First-principles data

compound	symmetry	system	functional	remark	result
cubic BAs (boron arsenide)	F-43m	under uniaxial compression along [100], all other stress components relaxed	HSE06 on r2SCAN geometries	not checked against measurements	estimated ideal compressive strength σ_c (stress at the r2SCAN peak strain) 34.4 GPa
A-lanthanum oxide	-	(Al_La + Y_La) complex, charge +1, spin 1/2, about C1 symmetry, nucleus: Al with 4 O at 1.80 to 1.81 Å, part of the defect, 3.58 Å from the atom with the most spin	PBEsol on HSE06 geometries	a lower, rearranged state exists; the isotropic part lacks core polarization	²⁷Al isotropic hyperfine coupling constant -0.47 MHz; b(²⁷Al) = (A_∥ − A_iso)/2 0.34 MHz